[GGA-PBEsol] trigonal LiRhSe₂ in P3̄m1, No. 164, (101̄0) face, 6.5 Å thick layer: work function = 5.28 eV
[r²SCAN+SOC] trigonal Sc₃Pd₂NiSn₃ in P31m, No. 157, In on the Sn site, substituted fraction x = 1/9: density of states within about 0.4 eV of the Fermi level = 0.339 states/eV per atom
[PET-MAD-S 1.6 (machine-learned potential)] tetragonal Cs₂WSBr₅ in I4mm, No. 107, As on the S site, substituted fraction x = 1/4: substitution energy = 1.65 eV
[GGA-PBEsol] Al4Nb3C6 in R-3m, Mn substituting for Nb (site 2 of 2), 1 in 12 (remark: doubtful): substitution energy = 2.68 eV